Computed values

| compound | system | functional | remark | result |
|---|---|---|---|---|
| normal Si-Si bond close to the Si(001)/SiO$_{2}$ interface in model 2 | 1.9 Å into the Si from interface 1, total charge +1, reaction: Si-H-Si → Si-Si + H on a nearby anion | HISS + transition-state theory with a kT/h prefactor | one path at one site in one model; not checked against measurements | log10 of the zero-point-corrected forward rate per second (at 125 °C) -7.4; log10 of the zero-point-corrected forward rate per second (at 400 °C) 1.1 |
| regular Si-O bond near the interface of SiO2 on relaxed Si0.25Ge0.75(001) | 2.1 Å into the amorphous SiO2 from interface 1, total charge 0, reaction: among the atoms of Si-O + H2, a step that breaks Si-O and H-H and forms Si-H and O-H | r2SCAN + transition-state theory with a kT/h prefactor | one path at one site in one model; a more direct path may be much lower; not checked against measurements | log10 of the zero-point-corrected forward rate per second (at 125 °C) -27.3; log10 of the zero-point-corrected forward rate per second (at 400 °C) -10.6; log10 of the zero-point-corrected reverse rate per second (at 125 °C) -0.7; log10 of the zero-point-corrected reverse rate per second (at 400 °C) 5.1 |
| O vacancy in the interfacial region of orthorhombic HfO$_{2}$(100) on amorphous SiO$_{2}$ | 1.8 Å into the orthorhombic HfO2 from interface 1, total charge +1, reaction: H in the O vacancy → the vacancy + H on a nearby anion | HISS + transition-state theory with a kT/h prefactor | one path at one site in one model; not checked against measurements | log10 of the zero-point-corrected forward rate per second (at 125 °C) -29.2; log10 of the zero-point-corrected forward rate per second (at 400 °C) -11.8; log10 of the zero-point-corrected reverse rate per second (at 125 °C) 9.6; log10 of the zero-point-corrected reverse rate per second (at 400 °C) 11.2 |
| a Si dangling bond (backed by three C) near the interface of SiO2 on the polar faces of 4H-SiC (model 3) | 0.6 Å into the 4H-SiC from interface 1, the Si face, (0001), of 4H-SiC against SiO2, total charge 0, reaction: Si• + NH3 → Si-NH2 + H | LC-ωPBE + transition-state theory with a kT/h prefactor | one path at one site in one model; the dangling bond's spin starts on another atom; the bonds that change differ from those named; the released atom ends up bonded, not free; not checked against measurements | log10 of the zero-point-corrected forward rate per second (at 125 °C) 5.3; log10 of the zero-point-corrected forward rate per second (at 400 °C) 8.7; log10 of the zero-point-corrected reverse rate per second (at 125 °C) -12.4; log10 of the zero-point-corrected reverse rate per second (at 400 °C) -1.8 |
| an O vacancy near the interface of amorphous Al2O3 on amorphous SiO2 | 0.5 Å into the amorphous Al2O3 from interface 2, total charge +1, reaction: H in the O vacancy → the vacancy + H on a nearby anion | HSE06 + transition-state theory with a kT/h prefactor | one path at one site in one model; not checked against measurements | log10 of the zero-point-corrected forward rate per second (at 125 °C) -15.6; log10 of the zero-point-corrected forward rate per second (at 400 °C) -3.7; log10 of the zero-point-corrected reverse rate per second (at 125 °C) -1.9; log10 of the zero-point-corrected reverse rate per second (at 400 °C) 4.4 |
| N dangling bond (backed by two Si) near the interface of Si$_{3}$N$_{4}$ on Si(001) | 3.0 Å into the amorphous Si3N4 from interface 1, total charge 0, reaction: N-H + H′2 → N-H′ + HH′ | r2SCAN+rVV10 + transition-state theory with a kT/h prefactor | one path at one site in one model; not checked against measurements | log10 of the zero-point-corrected forward rate per second (at 125 °C) -12.2; log10 of the zero-point-corrected forward rate per second (at 400 °C) -1.7 |
| •Ge≡Si3 dangling-bond center close to the SiO$_{2}$/relaxed Si$_{0.75}$Ge$_{0.25}$(001) interface | 0.5 Å into the Si0.75Ge0.25 from interface 2, total charge 0, reaction: Ge• + HF → Ge-F + H | HSE06 + transition-state theory with a kT/h prefactor | one path at one site in one model; not checked against measurements | log10 of the zero-point-corrected forward rate per second (at 125 °C) -10.5; log10 of the zero-point-corrected forward rate per second (at 400 °C) -0.7; log10 of the zero-point-corrected reverse rate per second (at 125 °C) 7.1; log10 of the zero-point-corrected reverse rate per second (at 400 °C) 9.7 |
| near-interface dangling-bond defect on a Si atom bonded to two other Si atoms and one O, in Al-doped HfO$_{2}$/SiO$_{2}$ on (001) silicon | 0.4 Å into the Si from interface 4, the lower (001) face of Si against SiO2, total charge 0, reaction: Si• + H2 → Si-H + H | RPBE + transition-state theory with a kT/h prefactor | one path at one site in one model; the released atom ends up bonded, not free; an end point may not be fully relaxed; more than one step, with one saddle converged; the path dips below its start; the reactants have a lower arrangement; the same calculation in HSE06 missed its lab check | log10 of the zero-point-corrected forward rate per second (at 125 °C) 4.1; log10 of the zero-point-corrected forward rate per second (at 400 °C) 7.9 |
| O vacancy in the near-interface region of SiO$_{2}$ on polar-face Al$_{0.25}$Ga$_{0.75}$N | 1.0 Å into the amorphous SiO2 from interface 1, the metal face, (0001), of Al0.25Ga0.75N against SiO2, total charge +2, reaction: H in the O vacancy + H on a nearby anion → the vacancy + H2 | r2SCAN + transition-state theory with a kT/h prefactor | one path at one site in one model; the H2 is bound to the site; not checked against measurements | log10 of the zero-point-corrected forward rate per second (at 125 °C) 3.8; log10 of the zero-point-corrected forward rate per second (at 400 °C) 7.7 |
| Ge3≡Ge• dangling bond near the GeO$_{2}$/Ge(001) interface | 0.9 Å into the Ge from interface 1, total charge 0, reaction: Ge• + HCl → Ge-Cl + H | r2SCAN+rVV10 + transition-state theory with a kT/h prefactor | one path at one site in one model; an end point may not be fully relaxed; may include a change elsewhere in the stack; not checked against measurements | log10 of the zero-point-corrected forward rate per second (at 125 °C) -3.4; log10 of the zero-point-corrected forward rate per second (at 400 °C) 3.5; log10 of the zero-point-corrected reverse rate per second (at 125 °C) 9.7; log10 of the zero-point-corrected reverse rate per second (at 400 °C) 11.2 |
| an O vacancy near the interface of Al2O3 on In-terminated InP(001) | 2.5 Å into the amorphous Al2O3 from interface 1, the upper cation-terminated (001) face of InP against Al2O3, total charge +1, reaction: H in the O vacancy → the vacancy + H on a nearby anion | r2SCAN + transition-state theory with a kT/h prefactor | one path at one site in one model; not checked against measurements | log10 of the zero-point-corrected forward rate per second (at 125 °C) -8.3; log10 of the zero-point-corrected forward rate per second (at 400 °C) 0.6 |
| dangling bond of O3≡Si• type near the SiO$_{2}$/Si$_{0.5}$Ge$_{0.5}$(001) interface (Si$_{0.5}$Ge$_{0.5}$ strained to Si) | 3.6 Å into the amorphous SiO2 from interface 2, total charge 0, reaction: Si-H → bare Si + H on a nearby anion | HISS + transition-state theory with a kT/h prefactor | one path at one site in one model; the same calculation in HSE06 missed its lab check | log10 of the zero-point-corrected forward rate per second (at 125 °C) -37.6; log10 of the zero-point-corrected forward rate per second (at 400 °C) -16.7; log10 of the zero-point-corrected reverse rate per second (at 125 °C) -2.7; log10 of the zero-point-corrected reverse rate per second (at 400 °C) 3.9 |
| dangling bond of N3≡Ga• type near the SiO$_{2}$ interface with both polar faces of GaN | 0.7 Å into the GaN from interface 1, the Ga face, (0001), of GaN against SiO2, total charge 0, reaction: among the atoms of Ga-H + NH3, a step that breaks Ga-H and N-H and forms Ga-N and H-H | r2SCAN+rVV10 + transition-state theory with a kT/h prefactor | one path at one site in one model; a more direct path may be much lower; not checked against measurements | log10 of the zero-point-corrected forward rate per second (at 125 °C) -5.4; log10 of the zero-point-corrected forward rate per second (at 400 °C) 2.3; log10 of the zero-point-corrected reverse rate per second (at 125 °C) 8.3; log10 of the zero-point-corrected reverse rate per second (at 400 °C) 10.4 |